Calculated properties

In experiments on Sc2S3 (Fddd), the formation enthalpy is -1171.5 kJ/mol (298 K). Calculations on orthorhombic scandium sesquisulfide (space group Immm) with DFT (r2SCAN) yield an E_form of -2.18 eV per atom.